DFT results

Crystal & Case & Method & Remark & Orders of magnitude by which uptake on Ru(0001) is faster than on AlN at 150 °C & Orders of magnitude by which uptake on Ru(0001) is faster than on AlN at 250 °C & Orders of magnitude by which uptake on Ru(0001) is faster than on AlN at 350 °C \\
\hline
pristine Ru(0001) vs. AlN(0001) (top Al layer capped with 75% NH$_{2}$ and 25% NH$_{3}$) & initial uptake of tricarbonyl(trimethylenemethane)ruthenium after the inhibitor bis(dimethylamino)dimethylsilane (100 Pa; a full layer wherever it stays), gas-phase precursor at a pressure of 10 Pa & transition-state theory on rev-vdW-DF2//r²SCAN+rVV10 (no better than guessing on published processes) & this method missed its lab check on sticking probabilities; first steps on ideal surfaces, not a film's selectivity; this approach missed its lab check on selectivity; uptake on AlN may be too low; uptake on Ru(0001) may be too high & 7.7 & 6.0 & 4.8 \\